compound  case  theory  remark  bond dissociation energy at 0 K [eV]
gas-phase dissociation AlMe(acac) → Al(acac) + CH3  acac: acetylacetonato  r2SCAN-D4//ωB97X-D3(BJ)  not checked against measurements  2.04